Computed values

When a free pair of neutral boron and zirconium atoms (ΔE = E_pair − ΣE_atom, lowest electronic state identified) is calculated with scalar-relativistic Hartree-Fock (remark: not checked against measurements), the interaction potential at an internuclear distance of 1.5 Å is 3.332 eV, the interaction potential at an internuclear distance of 1.6 Å is 1.961 eV and the interaction potential at an internuclear distance of 1.8 Å is -0.365 eV.
We ran scalar-relativistic ωB97M-V on an isolated pair of neutral He and Si atoms (lowest electronic state found, relative to the separate atoms) (remark: not checked against measurements) and found that its interaction potential at an internuclear distance of 0.05 Å is 5836.2 eV, its interaction potential at an internuclear distance of 0.07 Å is 3752.5 eV, its interaction potential at an internuclear distance of 0.1 Å is 2258.5 eV, its interaction potential at an internuclear distance of 0.125 Å is 1596.0 eV, its interaction potential at an internuclear distance of 0.15 Å is 1178.3 eV and its interaction potential at an internuclear distance of 0.2 Å is 705.9 eV.
We ran scalar-relativistic ωB97M-V on a free pair of neutral calcium and strontium atoms (ΔE = E_pair − ΣE_atom, lowest electronic state identified) (remark: not checked against measurements) and found that its interaction potential at an internuclear distance of 1.2 Å is 69.28 eV, its interaction potential at an internuclear distance of 1.3 Å is 49.28 eV, its interaction potential at an internuclear distance of 1.4 Å is 35.59 eV, its interaction potential at an internuclear distance of 1.5 Å is 25.91 eV, its interaction potential at an internuclear distance of 1.6 Å is 19.10 eV and its interaction potential at an internuclear distance of 1.8 Å is 10.77 eV.
We ran scalar-relativistic ωB97M-V on a free pair of neutral potassium and rhodium atoms (ΔE = E_pair − ΣE_atom, lowest electronic state identified) (remark: not checked against measurements) and found that its interaction potential at an internuclear distance of 2 Å is -0.219 eV and its interaction potential at an internuclear distance of 2.2 Å is -0.607 eV.
When an isolated pair of neutral He and Os atoms (lowest electronic state found, relative to the separate atoms) is calculated with scalar-relativistic LDA (remark: not checked against measurements), the interaction potential at an internuclear distance of 0.1 Å is 9337.1 eV, the interaction potential at an internuclear distance of 0.125 Å is 6374.8 eV, the interaction potential at an internuclear distance of 0.15 Å is 4547.8 eV, the interaction potential at an internuclear distance of 0.2 Å is 2517.0 eV, the interaction potential at an internuclear distance of 0.25 Å is 1529.5 eV and the interaction potential at an internuclear distance of 0.3 Å is 1000.5 eV.
When an isolated pair of neutral Ne and Cr atoms (lowest electronic state found, relative to the separate atoms) is calculated with scalar-relativistic CCSD(T) (remark: not checked against measurements), the interaction potential at an internuclear distance of 1.5 Å is 4.934 eV, the interaction potential at an internuclear distance of 1.6 Å is 3.333 eV, the interaction potential at an internuclear distance of 1.8 Å is 1.661 eV, the interaction potential at an internuclear distance of 2 Å is 0.826 eV, the interaction potential at an internuclear distance of 2.2 Å is 0.450 eV and the interaction potential at an internuclear distance of 2.4 Å is 0.261 eV.
We ran scalar-relativistic LDA on a free pair of neutral zinc and antimony atoms (ΔE = E_pair − ΣE_atom, lowest electronic state identified) (remark: not checked against measurements) and found that its interaction potential at an internuclear distance of 0.3 Å is 9348.1 eV, its interaction potential at an internuclear distance of 0.35 Å is 6271.1 eV, its interaction potential at an internuclear distance of 0.4 Å is 4407.4 eV, its interaction potential at an internuclear distance of 0.45 Å is 3138.9 eV, its interaction potential at an internuclear distance of 0.5 Å is 2232.1 eV and its interaction potential at an internuclear distance of 0.6 Å is 1208.9 eV.
We ran scalar-relativistic Hartree-Fock on a free pair of neutral palladium and cesium atoms (ΔE = E_pair − ΣE_atom, lowest electronic state identified) (remark: not checked against measurements) and found that its interaction potential at an internuclear distance of 0.8 Å is 710.9 eV, its interaction potential at an internuclear distance of 0.9 Å is 455.6 eV, its interaction potential at an internuclear distance of 1 Å is 287.9 eV, its interaction potential at an internuclear distance of 1.1 Å is 181.5 eV, its interaction potential at an internuclear distance of 1.2 Å is 115.1 eV and its interaction potential at an internuclear distance of 1.3 Å is 73.66 eV.
We ran scalar-relativistic PBE0 on an isolated pair of neutral Xe and Tl atoms (lowest electronic state found, relative to the separate atoms) (remark: not checked against measurements) and found that its interaction potential at an internuclear distance of 0.9 Å is 598.9 eV, its interaction potential at an internuclear distance of 1 Å is 382.0 eV and its interaction potential at an internuclear distance of 1.1 Å is 247.0 eV.
We ran scalar-relativistic r²SCAN on a free pair of neutral phosphorus and scandium atoms (ΔE = E_pair − ΣE_atom, lowest electronic state identified) (remark: not checked against measurements) and found that its interaction potential at an internuclear distance of 1 Å is 74.49 eV, its interaction potential at an internuclear distance of 1.1 Å is 46.44 eV, its interaction potential at an internuclear distance of 1.2 Å is 29.42 eV, its interaction potential at an internuclear distance of 1.3 Å is 18.87 eV, its interaction potential at an internuclear distance of 1.4 Å is 11.56 eV and its interaction potential at an internuclear distance of 1.5 Å is 6.661 eV.
We ran scalar-relativistic CCSD(T) on an isolated pair of neutral Na and Te atoms (lowest electronic state found, relative to the separate atoms) (remark: not checked against measurements) and found that its interaction potential at an internuclear distance of 0.25 Å is 6293.0 eV, its interaction potential at an internuclear distance of 0.3 Å is 4177.2 eV, its interaction potential at an internuclear distance of 0.35 Å is 2917.3 eV, its interaction potential at an internuclear distance of 0.45 Å is 1497.5 eV, its interaction potential at an internuclear distance of 0.5 Å is 1103.3 eV and its interaction potential at an internuclear distance of 0.6 Å is 639.1 eV.
When a free pair of neutral nitrogen and cadmium atoms (ΔE = E_pair − ΣE_atom, lowest electronic state identified) is calculated with scalar-relativistic MP2 (remark: not checked against measurements), the interaction potential at an internuclear distance of 1.6 Å is 2.983 eV, the interaction potential at an internuclear distance of 1.8 Å is 1.520 eV, the interaction potential at an internuclear distance of 2 Å is 0.619 eV and the interaction potential at an internuclear distance of 2.2 Å is 0.347 eV.